| Crystal | Symmetry | System | Theory | Remark | Binding energy (positive if they attract) [eV] |
|---|---|---|---|---|---|
| copper | Fm3̄m | interstitial N-N pair, 108-site cell, pair separation 2.74 Å, 2 common host neighbours, 6 Cu neighbours for each N | RPBE on rescaled r2SCAN geometries | not checked against measurements | -0.244 |